Computed values

Compound; Symmetry; Case; Functional; Remark; Result
BaLaNO; Pmc21; P substituting for N, 25% P; hybrid DFT (HSE06); -; "calculated maximum bandgap in the neighbourhood of the Fermi energy 2.156 eV; calculated HOMO-LUMO energy gap ΔEHL 2.156 eV"
Ag5In3; Cmmm, orthorhombic; platinum at the silver position (site 1 of 3), 1 out of 20; DFT-PBEsol; doubtful; energy of substitution -0.49 eV
V5WRu4; P4/mmm; (110) surface, 4.2 Å film; BEEF-vdW; doubtful; DOS within ~0.2 eV of EF 1.092 states/eV per atom
Ni6In2BiSb; P-6m2, hexagonal; neutral indium vacancy, supercell size: 30 atoms, reference: pure elements; mBEEF; doubtful: it includes the strain energy of another functional's geometry; defect formation energy 2.88 eV
TiNb3S8; P-3m1; -; r2SCAN+D3(BJ); -; "DOS within ~0.4 eV of EF 0.494 states/eV per atom; mixing energy relative to TiS2 and NbS2 in the P-3m1 structure 1.449 meV atom⁻¹"
TiIn3; I4/mmm, tetragonal; (100) surface, film thickness 6.2 Å; HISS; doubtful; DOS within ~0.2 eV of EF 0.478 states/eV per atom
CsHg2GaSe4; I222, orthorhombic; (001) surface, film thickness 9.1 Å; DFT-PBEsol; -; CBM depth below vacuum 3.91 eV
Mg3Pb4S3Se4; Cm, monoclinic; chlorine at the selenium position (site 4 of 4), 1 out of 12; N12; -; "calculated maximum bandgap in the neighbourhood of the Fermi energy 0.226 eV; calculated HOMO-LUMO energy gap ΔEHL 0.000 eV"